We ran PBEsol+D3 on famatinite-type Ga₃AlAs₄ (+3% uniaxial strain along [100]) and found that its electron effective mass m* is 0.05 m0.

We ran PBE+D3 on Rb₄Si₂GeCS₂ (Cm) (+2.4% uniaxial strain along [100], other dimensions held) and found that its electron effective mass m* is 0.26 m0.

When AgLiTa₂O₆ (Cmmm) (on the lattice of NaLiTa2O6) is calculated with PBEsol, the electron effective mass m* is 0.40 m0.

When Al₂SbAs (P4̄m2) is calculated with LDA, the electron effective mass m* is 0.14 m0.

We ran PBEsol on AlBN₂ (R3m) (+1% uniaxial strain along [0001], other dimensions held) and found that its electron effective mass m* is 0.42 m0.

We ran mBJ on PbCdSe₂ (Cm) and found that its electron effective mass m* is 0.39 m0.

When Mg₂Cd₂SeTe₃ (Amm2) is calculated with PBEsol, the electron effective mass m* is 0.12 m0.

We ran rSCAN on Ga₈P₇As (Cm) (remark: doubtful) and found that its electron effective mass m* is 0.27 m0.

When 24R-SiC (R3m) (-1.5% biaxial strain in the (0001) plane) is calculated with GFN1-xTB (tight binding), the electron effective mass m* is 0.58 m0. In experiments on unstrained SiC (α, P63mc), the electron mass is 0.6 m_e (averaged effective mass).

We ran PBEsol on YScAl₂N₄ (Pmm2) (-4.5% uniaxial strain along [100]) and found that its electron effective mass m* is 0.32 m0.

When Pb2TiSnO6 (Pmm2) (at 6 GPa) is calculated with PBEsol, the electron effective mass m* is 0.65 m0.

When Pb₂Si₃C₅ (C2) is calculated with LAK, the electron effective mass m* is 0.34 m0.